DFT results

Formula & System & Method & Remark & Result \\
\hline
polar orthorhombic (Pca21) ZrO2 with Er on 6.25% of the cation sites and compensating vacancies on 1.56% of the O sites & (001) layer biaxially strained by 0%, one Zr30Er2O63 quasirandom cell, no configurational averaging & PBEsol & not checked against measurements & cell length a 5.265 Å; unit-cell parameter b 5.064 Å; unit-cell parameter c 5.098 Å \\
Ca-Si co-doped h-BN-like AlN (8.33% Ca, 8.33% Si of cation sites), constrained to be planar & pinned to the wurtzite polymorph's (0001) surface mesh, biaxial in-plane strain of +2%, cation disorder from a single Al40Ca4Si4N48 SQS & HSE06 on r2SCAN+rVV10 geometries & this method missed its lab check & calculated band gap (counting any defect levels) 4.23 eV \\
niobium substituting for gallium at the 180-degree domain wall on (21-30) in wurtzite GaN & IDB*-type boundary kinked every 2½ cells, advancing by displacement of its kinks, defect in the +2 charge state, 87 Å² of wall per defect & PBEsol on r2SCAN+rVV10 geometries & not checked against measurements; uncorrected for its images' field, which can attract the wall & E_bind (defect–wall, positive when attractive) 0.201 eV; absolute difference in defect energy between the two domains 0.001 eV \\
the gas-phase dissociative ionization e⁻ + NbO(NH2) → NbO⁺ + NH2 + 2 e⁻ & - & B2GP-PLYP-D3(BJ)//ωB97X-D3(BJ) & not checked against measurements & thermodynamic threshold energy at 0 K 10.75 eV \\
2H-aluminium nitride & Pb atom occupying an Al lattice site (PbAl), q = -1, defect density 1×10²⁰ cm⁻³, RTA at 300 K, without phonon-carrier scattering & r2SCAN + T-matrix and Boltzmann transport & this method missed its lab check on dopants that give free carriers; the defect's scattering is probably a little low & phonon frequency at 50% cumulative lattice thermal conductivity 7.0 THz; phonon mean free path at 50% cumulative thermal conductivity 42 nm \\
polar orthorhombic (Pca21) ZrO2 with Gd on 6.25% of the cation sites and compensating vacancies on 1.56% of the O sites & (111) film at 0% biaxial strain, one quasi-random Zr30Gd2O63 cell, uniform polarization reversal with the polar and spacer layers swapping roles & r2SCAN+rVV10 & this method missed its lab check; real films switch at far lower fields & intrinsic coercive field from the maximum slope of the switching path, forward 4.9 MV/cm; intrinsic coercive field from the maximum slope of the switching path, backward 5.1 MV/cm \\
cubic diindium trioxide & La atom occupying an In lattice site (LaIn), Wyckoff 24d, CN = 6 (O), d_avg = 2.19 Å & DD-RSH-CAM & - & lowest stable charge state 0.00 e \\
reaction Ti(C6H6)2* → Ti(cyclo[CCHCHCHCHCH])(C6H6)* + H* on Si-terminated C49-TiSi2(021) (axes a < c < b) & - & RPBE//rev-vdW-DF2 & this method puts whole depositions too far uphill & reaction energy E_rxn, non-interacting separate adsorbates -0.73 eV \\
Ru(C2H5)Cp(CO)2 adsorbed on Ru(0001) precovered with 1.9 (Cp) per nm² & slab cell with a surface area of 1.59 nm² & optB88-vdW//rev-vdW-DF2 & the same calculation in rev-vdW-DF2 missed its lab check on clean surfaces & chemisorption or physisorption energy (negative if bound) -2.70 eV; adsorption energy relative to that on the clean surface (positive = destabilized) -0.06 eV \\
binding of C2H8N2 to [Bi(H2O)8]³⁺ in water to give [Bi(C2H8N2)(H2O)5]³⁺ and 3 H2O & ligand, in any protonation state: ethylenediamine & r2SCAN-D4/SMD//B3LYP-D4 with 12 explicit outer waters & the same calculation in ωB97M-V/SMD missed its lab check; the method's mean absolute error on like measurements is 1.9 log units; a structure keeps a stray imaginary mode & log10 of the complex formation constant at 25 °C 9.6 \\
gaseous WOI2⁻ & doublet, anion of: diiodooxotungsten & ωB97X-D3(BJ) & - & interatomic distance d(W-O) 1.681 Å; r(W-I) (center to ligand) 2.635 Å; I–W–I interatomic angle 132 deg; angle between the W–I and W–O bonds 114 deg \\
gas-phase dissociative ionization e⁻ + AlMe3(NMe3) → AlMe3⁺ + NMe3 + 2 e⁻ & - & ωB97M-V//ωB97X-D3(BJ) & not checked against measurements & thermodynamic threshold energy at 0 K 10.07 eV \\